Computed values

Q: What does DFT-r2SCAN give for HfSiC₂ (P3m1)?
A: The volume per atom is 13.1 Å³/atom.

Task: estimate the PET-OMat-S (machine-learned potential) result for VSiC₂ (P6₃mc).
Answer: volume per atom 11.1 Å³/atom